When an isolated pair of neutral Sb and Ta atoms (lowest electronic state found, classical scattering by the repulsive part of the potential, by centre-of-mass energy) is calculated with scalar-relativistic MP2 (remark: not checked against measurements), the transport cross-section σtr at E = 100 eV is 5.62 Å².

We ran scalar-relativistic PBE0 on an isolated Ti⁰–Br⁰ atom pair (CM-frame energies, classical scattering off the repulsive wall of the lowest electronic state found) (remark: not checked against measurements) and found that its transport cross-section σtr at E = 100 eV is 4.03 Å², its transport cross-section σtr at E = 300 eV is 2.43 Å², its transport cross-section σtr at E = 1000 eV is 1.21 Å² and its transport cross-section σtr at E = 3000 eV is 0.595 Å².